Calculated properties

According to HISS+SOC, Au2Rb5CsC8N8 (P1, triclinic) (remark: doubtful: the cell isn't fully relaxed) has an energy of mixing from Cs3AuC4N4 and Rb3AuC4N4 in the R3c structure of 1.127 meV/atom. According to AM05, AuRb2CsC4N4 (Cc, monoclinic) (remark: doubtful: it includes the strain energy of another functional's geometry) has an energy of mixing from Cs3AuC4N4 and Rb3AuC4N4 in the R3c structure of 1.108 meV/atom.